Computed values

formula, space group, functional, net spin moment [μ_B/atom]
Be2 Br6 Zn1, Pmm2, r2SCAN+rVV10, 0.00
As2 Cs1 Ir2, I4/mmm, r²SCAN, 0.00
Si1 Zr2, I4/mcm, r2SCAN+rVV10, 0.00
Sb1 Sn2 Te2, I4/mmm, r²SCAN, 0.00
TiTaO4I, Pmm2, r2SCAN+rVV10, 0.00
Ga2 Sn2 Sr1, I4/mmm, r²SCAN, 0.00
Ca3Hg4Po, P-3m1, r²SCAN, 0.00
Sb1 Se2 Tl1, R-3m, r²SCAN, 0.00